Simulation summary

[r2SCAN, for the best-conducting or the mean polarisation] Ti4SbN4 (space group I4/mmm) (remark: above a zero of ε1 at 3.21 eV that is too damped to count): lowest plasmon energy (best-conducting or mean polarization) = 13.47 eV